DFT results

When C on O's site with added H near the interface of amorphous SiO2 on amorphous InGaZnO4 (6.4 Å into the amorphous InGaZnO4 from interface 2) is calculated with TASK (remark: one site in one model; one charge is only metastable; the glass itself may hold the carrier; includes a wider rearrangement of the stack; an unsure charge correction; its depth differs with its charge; the same calculation in HSE06 missed its lab check), the E(+7/+6) − EV, with EV of amorphous InGaZnO4 is 3.21 eV and the E(+6/+5) − EV, with EV of amorphous InGaZnO4 is -0.94 eV.